a-InGaZnO4 cooled at a rate of 270 × 10¹² K/s, In atom (bonded to 5 O; 3.55 Å from the defect) at an O vacancy (charge 0; the missing O was bonded to 1 In, 1 Ga and 2 Zn; nearest metals Ga at 1.5 Å, In at 1.9 Å, Zn at 2.2 Å, Zn at 2.5 Å and In at 3.5 Å); r2SCAN meta-GGA (remark: not checked against measurements; a learned potential made the glass; with the core hole its sign may differ); In 1s binding energy shift in the initial-state approximation, relative to the In mean in the pristine film: 0.33 eV; defect-induced initial-state shift in the In 1s binding energy of the same atom: -0.01 eV
amorphous In-Zn oxide (In:Zn = 1:1), In atom (bonded to 5 O; 3.75 Å from the defect) at interstitial H (charge +1; as a hydroxyl; nearest metals Zn at 2.4 Å, Zn at 2.6 Å, In at 2.6 Å, In at 2.8 Å and In at 3.0 Å); r2SCAN meta-GGA (remark: not checked against measurements; a learned potential made the glass; without the cell's charged background, about 0.2 eV higher per unit of positive charge; with the core hole its sign may differ); In 1s binding energy shift in the initial-state approximation, relative to the In mean in the pristine film: 0.44 eV; defect-induced initial-state shift in the In 1s binding energy of the same atom: 0.14 eV
amorphous InGaO_x (In/Ga = 1/1), In atom (bonded to 6 O; 2.84 Å from the defect) at an O vacancy holding two H (charge 0; as two H on metals; the missing O was bonded to 1 In and 2 Ga; nearest metals Ga at 1.8 Å, In at 2.1 Å, Ga at 2.9 Å, Ga at 3.0 Å and Ga at 3.3 Å); r2SCAN meta-GGA (remark: not checked against measurements; a learned potential made the glass; includes a lasting rearrangement of the glass; with the core hole its sign may differ); In 1s binding energy shift in the initial-state approximation, relative to the In mean in the pristine film: -0.02 eV; defect-induced initial-state shift in the In 1s binding energy of the same atom: 0.07 eV
amorphous InGaO_x (In/Ga = 3/1), In atom (bonded to 5 O; to 6 O without the defect; 2.29 Å from the defect) at an O vacancy (charge +2; the missing O was bonded to 4 In; nearest metals In at 2.3 Å, In at 2.3 Å, In at 2.5 Å, In at 3.0 Å and In at 3.2 Å); r2SCAN meta-GGA (remark: not checked against measurements; a learned potential made the glass; includes a lasting rearrangement of the glass; without the cell's charged background, about 0.2 eV higher per unit of positive charge; with the core hole its sign may differ); In 1s binding energy shift in the initial-state approximation, relative to the In mean in the pristine film: 0.00 eV; defect-induced initial-state shift in the In 1s binding energy of the same atom: 0.59 eV
amorphous In-Ga-Zn oxide (In:Ga:Zn = 5:1:3), In atom (bonded to 6 O; 3.71 Å from the defect) at an O vacancy holding two H (charge +2; as one H on metal and a hydroxyl; the missing O was bonded to 3 In and 1 Zn; nearest metals In at 2.1 Å, In at 2.1 Å, In at 2.6 Å, Zn at 2.7 Å and In at 3.6 Å); r2SCAN meta-GGA (remark: not checked against measurements; a learned potential made the glass; includes a lasting rearrangement of the glass; without the cell's charged background, about 0.2 eV higher per unit of positive charge; with the core hole its sign may differ); In 1s binding energy shift in the initial-state approximation, relative to the In mean in the pristine film: 0.22 eV; defect-induced initial-state shift in the In 1s binding energy of the same atom: 0.04 eV
amorphous 2:1:2 indium-gallium-zinc oxide, In atom (bonded to 6 O; 3.57 Å from the defect) at interstitial H (charge -1; as H on metal; nearest metals Ga at 1.7 Å, Ga at 1.8 Å, In at 2.7 Å, Zn at 3.0 Å and Ga at 3.3 Å); r2SCAN meta-GGA (remark: not checked against measurements; a learned potential made the glass; usually not the lowest form at this charge; without the cell's charged background, about 0.2 eV higher per unit of positive charge; with the core hole its sign may differ); In 1s binding energy shift in the initial-state approximation, relative to the In mean in the pristine film: -0.26 eV; defect-induced initial-state shift in the In 1s binding energy of the same atom: -0.09 eV
amorphous InZnO_x (In/Zn = 5/1), In atom (neighbours O at 2.11, 2.14, 2.17, 2.17 and 2.30 Å; nearest metal Zn at 3.00 Å; 2.15 Å from the defect) at an O vacancy (charge +2; the missing O was bonded to 4 In; nearest metals In at 2.1 Å, In at 2.2 Å, In at 2.4 Å, In at 2.8 Å and In at 3.6 Å); r2SCAN meta-GGA (remark: not checked against measurements; a learned potential made the glass; without the cell's charged background, about 0.2 eV higher per unit of positive charge; with the core hole its sign may differ); In 1s binding energy shift in the initial-state approximation, relative to the In mean in the pristine film: 0.70 eV; defect-induced initial-state shift in the In 1s binding energy of the same atom: 0.34 eV
amorphous 3:2:1 indium-gallium-zinc oxide, In atom (neighbours O at 2.16, 2.24, 2.24, 2.24, 2.26 and 2.40 Å; H at 1.86 Å; nearest metal In at 3.06 Å; 1.86 Å from the defect) at interstitial H (charge -1; as H on metal; nearest metals In at 1.9 Å, In at 1.9 Å, Zn at 2.7 Å, In at 3.2 Å and In at 3.3 Å); r2SCAN meta-GGA (remark: not checked against measurements; a learned potential made the glass; usually not the lowest form at this charge; without the cell's charged background, about 0.2 eV higher per unit of positive charge; with the core hole its sign may differ); In 1s binding energy shift in the initial-state approximation, relative to the In mean in the pristine film: -0.16 eV; defect-induced initial-state shift in the In 1s binding energy of the same atom: -0.13 eV
amorphous In2O3, In atom (bonded to 5 O and 1 H; to 5 O without the defect; 2.02 Å from the defect) at interstitial H (charge -1; as H on metal; nearest metals In at 1.9 Å, In at 2.0 Å, In at 2.8 Å, In at 2.8 Å and In at 3.1 Å); r2SCAN meta-GGA (remark: not checked against measurements; a learned potential made the glass; usually not the lowest form at this charge; includes a lasting rearrangement of the glass; without the cell's charged background, about 0.2 eV higher per unit of positive charge; with the core hole its sign may differ); In 1s binding energy shift in the initial-state approximation, relative to the In mean in the pristine film: -0.08 eV; defect-induced initial-state shift in the In 1s binding energy of the same atom: -0.08 eV
amorphous 2:1:1 indium-gallium-zinc oxide, In atom (bonded to 5 O; 2.57 Å from the defect) at an O vacancy holding two H (charge +2; as one H on metal and a hydroxyl; the missing O was bonded to 3 In; nearest metals In at 1.9 Å, In at 2.1 Å, In at 2.3 Å, In at 3.1 Å and Ga at 3.3 Å); r2SCAN meta-GGA (remark: not checked against measurements; a learned potential made the glass; without the cell's charged background, about 0.2 eV higher per unit of positive charge; with the core hole its sign may differ); In 1s binding energy shift in the initial-state approximation, relative to the In mean in the pristine film: 0.12 eV; defect-induced initial-state shift in the In 1s binding energy of the same atom: 0.20 eV
amorphous InZnO_x (In/Zn = 1/3), In atom (bonded to 5 O; 3.90 Å from the defect) at an O vacancy (charge +2; the missing O was bonded to 2 In and 2 Zn; nearest metals In at 2.2 Å, Zn at 2.5 Å, Zn at 2.5 Å, In at 2.7 Å and In at 3.2 Å); r2SCAN meta-GGA (remark: not checked against measurements; a learned potential made the glass; without the cell's charged background, about 0.2 eV higher per unit of positive charge; with the core hole its sign may differ); In 1s binding energy shift in the initial-state approximation, relative to the In mean in the pristine film: -0.03 eV; defect-induced initial-state shift in the In 1s binding energy of the same atom: 0.11 eV
amorphous In-Ga-Zn oxide (In:Ga:Zn = 1:1:4), In atom (bonded to 6 O; 2.79 Å from the defect) at interstitial H (charge +1; as a hydroxyl; nearest metals Zn at 2.5 Å, In at 2.6 Å, Ga at 2.7 Å, In at 2.8 Å and Zn at 2.9 Å); r2SCAN meta-GGA (remark: not checked against measurements; a learned potential made the glass; without the cell's charged background, about 0.2 eV higher per unit of positive charge; with the core hole its sign may differ); In 1s binding energy shift in the initial-state approximation, relative to the In mean in the pristine film: 0.09 eV; defect-induced initial-state shift in the In 1s binding energy of the same atom: 0.07 eV